formula & space group & system & theory & ΔEf [eV atom⁻¹] & observed \\
\hline
triclinic LiNiFeV₂O₈ & #2 & - & r²SCAN & -2.2 & - \\
rhombohedral Ca₂ZrTiO₆ & #146 & - & r²SCAN & -3.5 & - \\
norbergite-type Fe₃BO₆ & - & - & r2SCAN+U & -1.9 & - \\
tetragonal TaMnPt₂Sn₂ & #115 & - & r²SCAN & -0.6 & - \\
Li5Ti3O8 & R-3m & - & r2SCAN+U & -2.8 & - \\
cubic CsPbF₃ & #221 & - & HSE & -2.5 & - \\
hexagonal Nb₂AuC & #194 & - & r2SCAN+rVV10 & -0.5 & - \\
tetragonal ScMn₄Ga₈ & #139 & - & r²SCAN & -0.3 & - \\
CaYMn2O6 & Pmn21 & - & r2SCAN+U & -2.8 & - \\
orthorhombic Cs₂AgAlC₆ & #38 & - & r²SCAN & 0.3 & - \\
rhombohedral perovskite BiAlO₃ & - & - & r2SCAN+rVV10 & -2.3 & - \\
hexagonal SrAgPb & #187 & - & r²SCAN & -0.5 & - \\
KRh2Ge2 & I4/mmm & - & r²SCAN & -0.5 & - \\
tetragonal LiNiH₂ & #123 & - & r²SCAN & -0.2 & - \\
monoclinic SBr₂ & #9 & - & rev-vdW-DF2 & 0.1 & - \\
monoclinic ScTi₃N₅ & #8 & - & r2SCAN+rVV10 & -1.8 & - \\
orthorhombic Ta₇Nb₃Ir₃Pt₇ & #25 & - & GGA-PBE & -0.6 & - \\
monoclinic NaCuGe₂O₆ & #8 & - & r2SCAN+rVV10 & -1.6 & - \\
monoclinic Hf₃ZrO₈ & #6 & - & r²SCAN & -3.7 & - \\
monoclinic Na₂CrReO₆ & #14 & - & r2SCAN+U & -2.1 & - \\
monoclinic CaZrO₃ & #9 & spin-unpolarized & r²SCAN & -3.6 & CaZrO3 (perovskite, Pnma): formation enthalpy -1766.9 kJ/mol (298.15 K) \\
Er5Mg3 & Im-3m & no spin & GGA-PBE & 0.0 & - \\
orthorhombic Hg₃Au₂S₄ & #23 & - & r2SCAN+rVV10 & -0.2 & - \\
rhombohedral MgAl₂Se₄ & #160 & - & HSEsol & -1.0 & - \\